First-principles data

When the barium lanthanum yttrium sulfide Ba₃LaYS₆ in R-3c is calculated with r²SCAN+rVV10, the occupation n_5p per Ba atom is 6.0, the occupied Ba 5p band centre relative to the VBM is -11.80 eV, the occupation n_5d per La atom is 1.8, the occupation n_4f per La atom is 0.2, the occupied La 4f band centre relative to the VBM is -0.90 eV and the occupation n_4d per Y atom is 1.9.
When C₅HF₄N in Pnma is calculated with r²SCAN+rVV10, the b-axis electron effective mass is 2.1 m0, the electron effective mass m_e* along the a direction is 2.5 m0 and the conduction-band effective mass along c is 5.7 m0.
When Cs2NaLi2I5 in C2/m is calculated with r²SCAN+rVV10, the conduction-band density-of-states effective mass is 0.34 m0, the effective density of states in the conduction band at 300 K is 5.1e+18 cm^-3, the ΔE to next CB is 0.60 eV, the hole effective mass m_h* is 1.5 m0, the hole density-of-states effective mass is 1.8 m0 and the VB effective density of states at 300 K is 6e+19 cm^-3.
We ran HSE06 on VAmSi₂O₇ in C2 and found that its computed minimum direct band gap is 2.96 eV.